Calculated properties

compound & symmetry & system & method & ionization potential [eV] \\
\hline
SnSi2Ge3 & Pmn21 & (100) surface, 8.1 Å film, hydrogen-capped & r2SCAN & 4.7 \\